Calculated properties

CuZn2AlS4 (space group Pnma), P on the S site; the study of a defect (r2SCAN+rVV10, against HSE06's band edges); defect formation energy at mid-gap under the most favorable growth conditions 0.81 eV; acceptor-related photoluminescence band maximum ħω_max 2.02 eV; classical barrier for nonradiative carrier capture 5.85 eV
CuBeBr3 (space group P42/mnm), Se on the Br site; the study of a defect (r2SCAN+rVV10, against HSE06's band edges); defect formation energy at mid-gap under the most favorable growth conditions 0.37 eV; acceptor-related photoluminescence band maximum ħω_max 2.11 eV; classical barrier for nonradiative carrier capture 3.19 eV
KBeSb (space group P63/mmc), H in an interstitial position; the study of a defect (r2SCAN+rVV10, against HSE06's band edges); defect formation energy at mid-gap under the most favorable growth conditions 0.88 eV
Cs2SiSe3 (space group C2/m), As on Se's site; the study of a defect (r2SCAN+rVV10, against HSE06's band edges); defect formation energy at mid-gap under the most favorable growth conditions 0.56 eV